{"compound": "SnGe₄Pb", "space_group": "Imm2", "system": "pressure: 3 GPa", "method": "PBEsol", "calculated band gap [eV]": 0.00}
{"compound": "MgCd5S2Te4", "space_group": "P3m1", "system": "at 3 GPa", "method": "GW (G₀W₀@r²SCAN)", "calculated band gap [eV]": 1.24}
{"compound": "NbCd₃", "space_group": "Pm-3m", "system": "at the lattice parameters of NbIr₃", "method": "r2SCAN", "calculated band gap [eV]": 0.00}
{"compound": "NbTa₅C₆", "space_group": "P-3m1", "method": "rSCAN", "calculated band gap [eV]": 0.00}
{"compound": "LiLu₂NbO₆", "space_group": "R3", "method": "LDA", "calculated band gap [eV]": 3.77}
{"compound": "Pb₃SnSeTe₃", "space_group": "P4/mmm", "system": "biaxial ε∥ = +3%, (001) plane", "method": "GAM", "calculated band gap [eV]": 0.34}
{"compound": "Mg₃ZnSe₂Te₂", "space_group": "C2", "method": "HSE06", "calculated band gap [eV]": 2.92}
{"compound": "SrRh₂SiAs", "space_group": "I4mm", "method": "HSE12s", "calculated band gap [eV]": 0.00}
{"compound": "Sc₃Ag₂Al", "space_group": "P-3m1", "method": "LAK", "calculated band gap [eV]": 0.00}
{"compound": "Ag₂HgSiSe₃Te", "space_group": "Cm", "method": "WC", "calculated band gap [eV]": 0.00}
{"compound": "K₂Na₂Cu₄Te₃Se", "space_group": "Cm", "method": "PBEsol", "calculated band gap [eV]": 0.22}
{"compound": "Ca₆TiO₈", "space_group": "Fm-3m", "method": "HSE06", "calculated band gap [eV]": 5.20}
{"compound": "V3W2", "space_group": "Fmmm", "method": "HSEsol", "calculated band gap [eV]": 0.00}
{"compound": "Ga2Se2Te", "space_group": "I41md", "system": "-2% uniaxial strain along [001]", "method": "HSE06", "calculated band gap [eV]": 2.63}
{"compound": "Ni₂AuSn", "space_group": "Fm-3m", "method": "PBEsol", "calculated band gap [eV]": 0.00}
{"compound": "Ir₂CuAl", "space_group": "P4mm", "system": "at the lattice parameters of Ag₂CuAl", "method": "HSE06", "calculated band gap [eV]": 0.00}
{"compound": "CsNaMnTe₂", "space_group": "I-4m2", "method": "PBEsol+DMFT", "calculated band gap [eV]": 2.48}
{"compound": "W2GeC", "space_group": "P63/mmc", "system": "on the lattice of Nb2GeC", "method": "HSE06", "calculated band gap [eV]": 0.00}
{"compound": "HfTiS4", "space_group": "Pmn21", "method": "HSE06", "calculated band gap [eV]": 1.14}
{"compound": "Cd5Sn3Se8", "space_group": "R-3m", "system": "+3% biaxial strain in the (0001) plane", "method": "PBEsol", "calculated band gap [eV]": 0.00}
{"compound": "La2MnO4", "space_group": "I4/mmm", "method": "HSE06", "remark": "not the ground state; doubtful", "calculated band gap [eV]": 0.36}
{"compound": "Mn2SnO4", "space_group": "Cmmm", "method": "PBEsol", "calculated band gap [eV]": 0.44}
{"compound": "YIn₂S₃", "space_group": "P-3m1", "method": "r2SCAN", "calculated band gap [eV]": 0.00}
{"compound": "ordered MgS₀.₅Te₀.₅", "space_group": "I-42d", "system": "pressure: 1 GPa", "method": "r²SCAN0", "calculated band gap [eV]": 4.50}